- Ti in P63/mmc, Sb impurity: PBEsol on r2SCAN geometries (remark: the same calculation in r2SCAN missed its lab check on differences between solutes) equilibrium activation energy for diffusion by the vacancy mechanism, relative to its most stable site 2.66 eV
- W in Pm-3n, Pd impurity: optB86b-vdW on r2SCAN geometries (remark: the same calculation in r2SCAN missed its lab check on differences between solutes) equilibrium activation energy for diffusion by the vacancy mechanism, relative to its most stable site 6.43 eV
- Rh in Fm-3m, Bi impurity: r2SCAN (remark: this method missed its lab check on differences between solutes) equilibrium activation energy for diffusion by the vacancy mechanism, relative to its most stable site 3.20 eV
- Hf in P63/mmc, dissolved Sc: optB86b-vdW on r2SCAN geometries (remark: the same calculation in r2SCAN missed its lab check on differences between solutes) equilibrium activation energy for diffusion by the vacancy mechanism, relative to its most stable site 3.28 eV